DFT results

Mg$_{5}$Ga$_{5}$Al$_{2}$ (C2/m) was studied in DFT-r2SCAN, where its width of the hyperbolic region equals 0.00 eV and its mean imaginary part of the interband dielectric function from 800 to 2500 nm equals 70.
PtCu$_{2}$Zn$_{6}$ (P$\bar{3}$m1) was studied in DFT-r2SCAN, where its plasma frequency equals 7.42 eV, its √⟨v_F²⟩ equals 12.2 ×10⁵ m/s, its ρλ equals 11.1 ×10⁻¹⁶ Ω m², its ħω_p,min equals 6.65 eV, its max. plasma freq. equals 7.77 eV and its ρλ along the most favorable axis equals 10.2 ×10⁻¹⁶ Ω m².